Calculated properties

formula  system  method  remark  result
Re-doped β-Ga2O3 (C2/m, 4.17% of Ga sites substituted, 1.6×10²¹ cm⁻³)  ordered neutral dopants, site CN = 6 (O neighbors), undoped-host lattice (r2SCAN), site sym. m, w/o SOC  TASK on r²SCAN geometries  not checked against measurements; dopant states pin the Fermi level, so the carrier count is an estimate  rigid-band EF − E_CBM of the pure host at equal electron concentration 0.158 eV; rigid-band density of states at the Fermi level of the undoped host at the same electron concentration 4.7e+20 per eV per cm³
Zn2SnO4 (P4122), with 25% of Sn replaced by Ta (3.1 × 10^21 cm^-3)  non-SOC calculation, ordered array of neutral impurities, host at its undoped r2SCAN lattice constants  LAK on r²SCAN geometries  not checked against measurements  rigid-band EF − E_CBM of the pure host at equal electron concentration 1.902 eV; rigid-band density of states at the Fermi level of the undoped host at the same electron concentration 3.5e+21 per eV per cm³
S-substituted cubic BN (F-43m) ([S] = 2.7×10²¹ cm⁻³, 3.12% of N sites)  non-SOC calculation, ordered array of neutral impurities, host at its undoped r2SCAN lattice constants  TASK on r²SCAN geometries  not checked against measurements  rigid-band EF − E_CBM of the pure host at equal electron concentration 0.785 eV; rigid-band density of states at the Fermi level of the undoped host at the same electron concentration 5.5e+21 per eV per cm³
heavily Se-doped InN (P6₃mc) at a doping level of 8.9×10²⁰ cm⁻³ (2.78% of N replaced)  non-SOC calculation, ordered array of neutral impurities, host at its undoped r2SCAN lattice constants  LAK on r²SCAN geometries  not checked against measurements  rigid-band EF − E_CBM of the pure host at equal electron concentration 1.516 eV; rigid-band density of states at the Fermi level of the undoped host at the same electron concentration 1.6e+21 per eV per cm³
rhenium-doped In2O3 (Ia-3) containing 9.5×10²⁰ cm⁻³ of substitutional Re_In (3.12% of that sublattice)  neutral dopant in a periodic supercell, site coordinated by 6 O, undoped r2SCAN lattice parameters, site symmetry -3, without SOC  HSE06 on r²SCAN geometries  not checked against measurements  Fermi level referenced to the CBM in the charged, jellium-compensated undoped cell with as many conduction electrons 1.230 eV
InGaZnO4 (R3m) with Ti on 25% of the Zn sites (3.1×10²¹ cm⁻³)  crystal with Ga and Zn in separate layers, periodic array of neutral dopants, at the undoped r2SCAN lattice, site symmetry m, no spin-orbit coupling  LAK on r²SCAN geometries  not checked against measurements; another form is close in energy, and other methods may prefer it  Fermi energy measured from the bottom of the conduction band 1.879 eV
2H-CdS (P6₃mc) with Ga substituting for 1.39% of the Cd, 2.8×10²⁰ cm⁻³  neutral dopants in a periodic supercell, lattice constants fixed at the undoped r2SCAN+rVV10 values, without SOC  LAK on r²SCAN geometries  not checked against measurements  Fermi level referenced to the CBM in the charged, jellium-compensated undoped cell with as many conduction electrons 0.625 eV
Zn2SnO4 (P4122) with F on 6.25% of the O sites (3.1×10²¹ cm⁻³)  periodic array of neutral dopants, site beside 3 Zn and 1 Sn, at the undoped r2SCAN lattice, site symmetry 1, no spin-orbit coupling  HSE06 on r²SCAN geometries  not checked against measurements; another form is close in energy, and other methods may prefer it; the Fermi level is uncertain  Fermi energy measured from the bottom of the conduction band 1.947 eV
cubic ZnS (F-43m) with Al on 6.25% of the Zn sites (1.6×10²¹ cm⁻³)  periodic array of neutral dopants, at the undoped r2SCAN lattice, no spin-orbit coupling  HSE06 on r²SCAN geometries  not checked against measurements; the Fermi level is uncertain; the sampled k-points may miss some valleys  Fermi energy measured from the bottom of the conduction band 1.251 eV
Zn2SnO4 (P4122) with Cl/(Cl+O) = 1.56% (7.7×10²⁰ cm⁻³)  periodic array of neutral dopants, site beside 3 Zn and 1 Sn, at the undoped r2SCAN lattice, no spin-orbit coupling  LAK on r²SCAN geometries  not checked against measurements  Fermi energy measured from the bottom of the conduction band 0.938 eV
Zn2SnO4 (P4122), with 12.5% of Sn replaced by Ta (1.5 × 10^21 cm^-3)  non-SOC calculation, ordered array of neutral impurities, host at its undoped r2SCAN lattice constants  r2SCAN meta-GGA  not checked against measurements  rigid-band EF − E_CBM of the pure host at equal electron concentration 1.380 eV; rigid-band density of states at the Fermi level of the undoped host at the same electron concentration 2.2e+21 per eV per cm³
GaP (F-43m) with Se on 6.25% of the P sites (1.5×10²¹ cm⁻³)  periodic array of neutral dopants, at the undoped r2SCAN lattice, no spin-orbit coupling  LAK on r²SCAN geometries  not checked against measurements; the sampled k-points may miss some valleys  Fermi energy measured from the bottom of the conduction band 0.319 eV
heavily Se-doped GaAlAs2 (P-4m2) with 1.56% substitution on the As sublattice (3.4×10²⁰ cm⁻³)  periodically doped ordered alloy, neutral impurities, r2SCAN cell parameters from before doping, excluding SOC  r2SCAN meta-GGA  not checked against measurements; the sampled k-points may miss some valleys  Fermi energy measured from the bottom of the conduction band 0.352 eV
cubic SrTiO3 (Pm-3m) with W on 12.5% of the Ti sites (2.1×10²¹ cm⁻³)  periodic array of neutral dopants, at the undoped r2SCAN lattice, no spin-orbit coupling  LAK on r²SCAN geometries  not checked against measurements  rigid-band EF − E_CBM of the pure host at equal electron concentration 0.335 eV; rigid-band density of states at the Fermi level of the undoped host at the same electron concentration 1.8e+22 per eV per cm³
GaP:Se (F-43m, N_Se = 3.9×10²⁰ cm⁻³, 1.56% of P sites)  non-SOC calculation, ordered array of neutral impurities, host at its undoped r2SCAN lattice constants  r2SCAN meta-GGA  not checked against measurements; the sampled k-points may miss some valleys  Fermi energy measured from the bottom of the conduction band 0.135 eV
Zn2SnO4 (P4122), with 6.25% of Zn replaced by Sb (1.5 × 10^21 cm^-3)  neutral dopant in a periodic supercell, site coordinated by 4 O, undoped r2SCAN lattice parameters, site symmetry 2, without SOC  HSE06 on r²SCAN geometries  not checked against measurements  Fermi level referenced to the CBM in the charged, jellium-compensated undoped cell with as many conduction electrons 1.439 eV
H-substituted cubic SrTiO3 (Pm-3m) ([H] = 1.0×10²¹ cm⁻³, 2.08% of O sites)  non-SOC calculation, ordered array of neutral impurities, host at its undoped r2SCAN lattice constants  r2SCAN meta-GGA  not checked against measurements  rigid-band EF − E_CBM of the pure host at equal electron concentration 0.151 eV; rigid-band density of states at the Fermi level of the undoped host at the same electron concentration 1.3e+22 per eV per cm³
substitutionally In-doped MgZnO2 (Pmc21, 12.5% of Zn sites, 2.6×10²¹ cm⁻³)  periodically doped ordered alloy, neutral impurities, r2SCAN cell parameters from before doping, excluding SOC  TASK on r²SCAN geometries  not checked against measurements; the Fermi level is uncertain  Fermi energy measured from the bottom of the conduction band 1.246 eV
GaSb (space group F-43m) doped with Se to 1.1×10²¹ cm⁻³ (6.25% substitution of Sb)  neutral dopants in a periodic supercell, lattice constants fixed at the undoped r2SCAN+rVV10 values, without SOC  TASK on r²SCAN geometries  not checked against measurements; the band is ill-defined at some k-points; the Fermi level is uncertain; the sampled k-points may miss some valleys  Fermi energy measured from the bottom of the conduction band 0.779 eV
BAs:Se (F-43m, N_Se = 5.7×10²⁰ cm⁻³, 1.56% of As sites)  non-SOC calculation, ordered array of neutral impurities, host at its undoped r2SCAN lattice constants  TASK on r²SCAN geometries  not checked against measurements  Fermi energy measured from the bottom of the conduction band 0.187 eV
heavily Si-doped InN (P6₃mc) at a doping level of 8.9×10²⁰ cm⁻³ (2.78% of In replaced)  non-SOC calculation, ordered array of neutral impurities, host at its undoped r2SCAN lattice constants  LAK on r²SCAN geometries  not checked against measurements  Fermi level referenced to the CBM in the charged, jellium-compensated undoped cell with as many conduction electrons 1.523 eV
2H-CdS (P6₃mc) with Al substituting for 1.39% of the Cd, 2.8×10²⁰ cm⁻³  neutral dopants in a periodic supercell, lattice constants fixed at the undoped r2SCAN+rVV10 values, without SOC  TASK on r²SCAN geometries  not checked against measurements  Fermi level referenced to the CBM in the charged, jellium-compensated undoped cell with as many conduction electrons 0.574 eV
InAlP2 (P-4m2) with Te on 6.25% of the P sites (1.4×10²¹ cm⁻³)  ordered alloy, periodic array of neutral dopants, at the undoped r2SCAN lattice, no spin-orbit coupling  LAK on r²SCAN geometries  not checked against measurements; the sampled k-points may miss some valleys  Fermi level referenced to the CBM in the charged, jellium-compensated undoped cell with as many conduction electrons 0.355 eV
molybdenum-doped In2O3 (Ia-3) containing 4.8×10²⁰ cm⁻³ of substitutional Mo_In (1.56% of that sublattice)  neutral dopant in a periodic supercell, site coordinated by 6 O, undoped r2SCAN lattice parameters, site symmetry -3, without SOC  TASK on r²SCAN geometries  not checked against measurements; another form is close in energy, and other methods may prefer it; dopant states pin the Fermi level, so the carrier count is an estimate  Fermi energy measured from the bottom of the conduction band 0.167 eV
Si-substituted α-Ga2O3 (R-3c, 1.56% Si on the Ga site, 6.5×10²⁰ cm⁻³)  non-SOC calculation, ordered array of neutral impurities, host at its undoped r2SCAN lattice constants  TASK on r²SCAN geometries  not checked against measurements  Fermi level referenced to the CBM in the charged, jellium-compensated undoped cell with as many conduction electrons 0.825 eV
In2O3 (Ia-3) with P on 6.25% of the In sites (1.9×10²¹ cm⁻³)  periodic array of neutral dopants, site beside 6 O, at the undoped r2SCAN lattice, site symmetry 2, no spin-orbit coupling  LAK on r²SCAN geometries  not checked against measurements; the host is distorted throughout the cell  Fermi level referenced to the CBM in the charged, jellium-compensated undoped cell with as many conduction electrons 2.288 eV
2H-CdS (P6₃mc) doped with In at 6.25% of the Cd sites (1.2×10²¹ In per cm³)  neutral dopants in a periodic supercell, lattice constants fixed at the undoped r2SCAN+rVV10 values, without SOC  LAK on r²SCAN geometries  not checked against measurements; the Fermi level is uncertain  Fermi energy measured from the bottom of the conduction band 1.185 eV
Si3Ge (P-4m2) with Te on 1.04% of the Si sites (3.8×10²⁰ cm⁻³)  ordered alloy, periodic array of neutral dopants, site beside 2 Si and 2 Ge, at the undoped r2SCAN lattice, site symmetry mm2, no spin-orbit coupling  r2SCAN meta-GGA  not checked against measurements; another form is close in energy, and other methods may prefer it  rigid-band EF − E_CBM of the pure host at equal electron concentration 0.403 eV; rigid-band density of states at the Fermi level of the undoped host at the same electron concentration 4.2e+21 per eV per cm³
rutile GeO2 (P42/mnm) doped with Sb on 4.17% of the Ge sites (1.5×10²¹ cm⁻³)  non-SOC calculation, ordered array of neutral impurities, host at its undoped r2SCAN lattice constants  r2SCAN meta-GGA  not checked against measurements  rigid-band EF − E_CBM of the pure host at equal electron concentration 1.286 eV; rigid-band density of states at the Fermi level of the undoped host at the same electron concentration 2.3e+21 per eV per cm³
Zn2SnO4 (P4122) with In on 6.25% of the Zn sites (1.5×10²¹ cm⁻³)  periodic array of neutral dopants, site beside 6 O, at the undoped r2SCAN lattice, site symmetry 2, no spin-orbit coupling  TASK on r²SCAN geometries  not checked against measurements; another form is close in energy, and other methods may prefer it  Fermi energy measured from the bottom of the conduction band 1.296 eV
heavily Zr-doped GaN (P6₃mc) at a doping level of 6.1×10²⁰ cm⁻³ (1.39% of Ga replaced)  non-SOC calculation, ordered array of neutral impurities, host at its undoped r2SCAN lattice constants  LAK on r²SCAN geometries  not checked against measurements  rigid-band EF − E_CBM of the pure host at equal electron concentration 0.929 eV; rigid-band density of states at the Fermi level of the undoped host at the same electron concentration 1.3e+21 per eV per cm³
InSb:Sn (F-43m, N_Sn = 9.0×10²⁰ cm⁻³, 6.25% of In sites)  neutral dopants in a periodic supercell, lattice constants fixed at the undoped r2SCAN+rVV10 values, without SOC  LAK on r²SCAN geometries  not checked against measurements  rigid-band EF − E_CBM of the pure host at equal electron concentration 0.999 eV; rigid-band density of states at the Fermi level of the undoped host at the same electron concentration 4.1e+21 per eV per cm³